r2SCAN+U predicts that LiFe2OF5 in I41md has a highest magnetic moment on any atom of 4.05 μ_B, a magnetisation μ$_{0M}$ of 0.00 T and an energetic preference for ferromagnetism over the lowest-lying alternative ordering of -106 meV per magnetic atom.

r2SCAN gives V4Al in I4/mmm a highest magnetic moment on any atom of 1.59 μ_B, a magnetisation μ$_{0M}$ of 0.00 T, an absolute spin polarisation at the Fermi level of 0.0 % and an energetic preference for ferromagnetism over the lowest-lying alternative ordering of -88 meV per magnetic atom.